Simulation summary

Compound; Symmetry; System; Method; Remark; Result
alpha-Ge; -; complex of a substitutional Al atom and a substitutional In atom; r2SCAN meta-GGA; -; "lowest energy found at a separation of 4.01 Å relative to the nearest-neighbor pair (charge state -2) -0.49 eV; lowest energy found at a separation of 4.71 Å relative to the nearest-neighbor pair (charge state -2) -0.55 eV; lowest energy found at a separation of 5.68 Å relative to the nearest-neighbor pair (charge state -2) -0.56 eV"
NpAc2Tl3S6; #12; -; r2SCAN+rVV10 shifted to the HSE06 gap; -; "calculated absorption threshold measured from the band-gap energy 0.07 eV; maximum theoretical PV efficiency for a 0.5-micrometer-thick absorber (direct absorption only) 10.0 %"
BiCuO2; P21/m; -; r2SCAN+rVV10; -; "single-axis rms displacement u_rms (Bi, 298 K) 0.089 Å; single-axis rms displacement u_rms (Cu, 298 K) 0.103 Å; single-axis rms displacement u_rms (O, 298 K) 0.100 Å"
Cu4SiP8; #88; interstitial H; HSE06 hybrid DFT; -; "transition level ε(1+/1-) measured from the VBM 1.18 eV; transition level ε(1+/1-) measured down from the CBM 0.75 eV"
I41md NbP(001) on P21/c Pt5Se4(001); -; -; r2SCAN+rVV10; the work of separation and contact potential missed their lab checks; "work of separation W_sep 1.43 J/m²; Φ(film) − Φ(substrate) -0.75 eV"
Mn6ScGe6; #191; -; r2SCAN+SOC; -; "m_orb(Mn) for M ∥ c 0.022 μ_B; orbital magnetic moment of manganese with spins along the a axis 0.017 μ_B"
TiRb2I4Cl2; #12; -; r2SCAN+rVV10 shifted to the HSE06 gap; -; α_direct at λ = 589 nm 6.4 per μm
SnCuYSe2S; #63; -; HSE06+SOC; -; S (undoped, 900 K) -300 uV/K
CaPb3 deposited on AlGaAs2(110); -; -; r2SCAN meta-GGA; -; interface energy per unit area 0.26 J/m²
Ti2CoS4; #12; -; r2SCAN+SOC; -; "Co orbital magnetic moment (spin quantization axis along [1 0.06 0.97]) 0.076 μ_B; Co orbital magnetic moment (spin quantization axis along [0 0.84 1]) 0.067 μ_B"
W5Si3(110)/trigonal SiO2(01-11); -; -; r2SCAN+rVV10; -; interface dipole -0.91 eV
Fe7Ge4; #187; -; r2SCAN+SOC; -; "MCA constant -0.28 MJ/m³; anisotropy energy E_ani -0.036 meV per magnetic atom"
FeMnLaP2; #119; -; r2SCAN meta-GGA; -; T_CW -362 K
InAu2FeO6; #15; -; r2SCAN+SOC; -; "orbital moment μ_L of Fe with magnetisation parallel to [4 0 −1] 0.026 μ_B; Fe orbital magnetic moment (spin quantization axis along [0.19 0 1]) 0.020 μ_B"
amorphous Si2N2O; -; F on N's site; HSE06 hybrid DFT; "this method missed its lab check in oxides; a learned potential made the glass; often inside a band"; SD of vertical charge transition level from E_VBM across defect sites (q: +1 → +2) 0.67 eV
TaGaSr2O6; #87; 300 K; r2SCAN meta-GGA; -; "phonon thermal conductivity (κ_ph) 3.4 W/m·K; isotopically pure lattice thermal conductivity 3.4 W/m·K; κ_lat (grain size 100 nm) 3.3 W/m·K; lattice thermal diffusivity α_L 1.3 mm²/s; heat-capacity-weighted anharmonic phonon linewidth as a percentage of frequency 4.1"
Pt4Co5; #139; -; r2SCAN meta-GGA; -; "platinum electric field gradient (V_zz) -7.29 ×10²¹ V/m²; η_Q(Pt) 0.23"
LaCeCu2O2Te2; Pm; -; r2SCAN meta-GGA; -; "lanthanum electric field gradient (V_zz) 9.94 ×10²¹ V/m²; η_Q(La) 0.08; abs(C_Q) for La 49.5 MHz; highest zero-field quadrupole resonance frequency of the La nuclei 10.6 MHz"
BeAs2; #14; -; HSE06+SOC; -; "intrinsic conductivity per unit relaxation time (σ/τ) along the best-conducting principal axis at T = 600 K 4e-05 ×10¹⁸ per Ω m s; relaxation-time-normalized conductivity at 600 K (undoped, second-highest principal value) 1e-05 ×10¹⁸ per Ω m s; smallest principal value of intrinsic σ/τ at 600 K 3e-06 ×10¹⁸ per Ω m s"
Au2AlBi; R-3m; 197Au Mössbauer spectrum; r2SCAN meta-GGA; -; "Mössbauer quadrupole splitting of gold 0.45 mm/s; gold electric field gradient (V_zz) 4.25 ×10²¹ V/m²; η_Q(Au) 0.00"
HfMn4P2; P42/mnm; -; r2SCAN+SOC; -; "MCA constant 0.99 MJ/m³; anisotropy energy E_ani 0.14 meV per magnetic atom"
AlTa3P6O24; #146; 300 K; r2SCAN meta-GGA; -; median speed of heat-carrying phonons 3.0 km/s
I41md TaP(001) on C2/c SrSiO3(11-1); -; -; r2SCAN+rVV10; this method failed a lab check: work of separation; work of separation W_sep 0.41 J/m²
RhFe2; #164; -; r2SCAN+SOC; -; "m_orb(Rh) for M ∥ c 0.064 μ_B; orbital magnetic moment of rhodium with spins along the a axis 0.063 μ_B"
AuPt5Ba12; #12; 197Au Mössbauer spectroscopy; r2SCAN+rVV10; -; Mössbauer quadrupole splitting of gold -0.02 mm/s
monoclinic HfO2; #14; complex of Ba substituting for Hf and C substituting for O; HSE06 hybrid DFT; Ba_Hf–C_O(-2) is lower with its parts further apart; "transition level ε(2-/4-) measured from the VBM 4.55 eV; transition level ε(2-/4-) measured down from the CBM 1.17 eV"
PtIrRh2; #166; -; r2SCAN meta-GGA; -; "iridium electric field gradient (V_zz) 4.03 ×10²¹ V/m²; η_Q(Ir) 0.00; abs(C_Q) for Ir 79.5 MHz; highest zero-field quadrupole resonance frequency of the Ir nuclei 39.7 MHz; platinum electric field gradient (V_zz) 2.37 ×10²¹ V/m²; η_Q(Pt) 0.00"
PtIn2 deposited on BAs(001); -; -; r2SCAN meta-GGA; -; interface energy per unit area 0.69 J/m²
β-Si3N4; -; complex of C substituting for N and O substituting for N; HSE06 hybrid DFT; the host may rearrange around C_N–O_N(-2); "transition level ε(0/2-) measured from the VBM 4.54 eV; transition level ε(0/2-) measured down from the CBM 1.24 eV"
Al4Pd2Ir; #65; -; r2SCAN meta-GGA; -; "iridium electric field gradient (V_zz) -3.90 ×10²¹ V/m²; η_Q(Ir) 0.70; abs(C_Q) for Ir 76.9 MHz; highest zero-field quadrupole resonance frequency of the Ir nuclei 41.5 MHz"
Sr6TeSe5; #12; -; r2SCAN+rVV10 and r2SCAN; -; polaron-renormalized hole effective mass 1.2 m₀
Pt4Ca5Li4; #87; -; r2SCAN meta-GGA; -; "platinum electric field gradient (V_zz) 5.95 ×10²¹ V/m²; η_Q(Pt) 0.53"